Computed values

TaCoSi (Cmcm) (no spin) was studied in r²SCAN, where its mass density equals 11.67 g/cm³, its atomisation energy per atom equals 6.36 eV atom⁻¹ and its DOS at the Fermi level equals 0.47 per eV per atom.